Computed values

formula; space group; system; theory; cleavage energy [J/m2]
Mo2Nb2S3Se5; Cm; nanosheet, 1 layer; rVV10; 0.48
ordered GaSe0.5S0.5; R3m; nanosheet, 1 layer; r2SCAN+D3(BJ); 0.27